First-principles data

Within r²SCAN, As₂MgNi₅ (No. 11) is found to have an enthalpy of formation of -0.22 eV per atom.